a (010)-oriented YNiC2 surface (#38) (slab thickness = 6.7 Å) was studied in r²SCAN, where its avg. NN distance rNN equals 1.794 Å, its slab thickness d between the centres of the outermost atoms equals 5.687 Å and its minimum distance between any two atoms equals 1.327 Å. β-indium(II) selenide (#194) was studied in PET-OMat-S+D3(BJ) (machine-learned potential), where its atomic volume equals 29.5 Å³/atom. Within r²SCAN, neutral Co on the Ir site in IrCo3Si4 (#146) (supercell size: 32 atoms) is found to have a calculated gap between the highest occupied and lowest unoccupied levels of 0.000 eV. a (11-20)-oriented HgCdSe2 surface (#156) (slab thickness = 4.4 Å) was studied in GGA-PBE, where its avg. NN distance rNN equals 2.600 Å, its slab thickness d between the centres of the outermost atoms equals 2.630 Å and its minimum distance between any two atoms equals 2.599 Å.